Simulation summary

Task: estimate the HSE06+D3 result for FrSbO3 (Fd-3m, No. 227).
Answer: ΔH_f -1.45 eV per atom

Task: estimate the r2SCAN+rVV10 result for ThP2 (Fm-3m, No. 225).
Answer: ΔH_f -0.64 eV per atom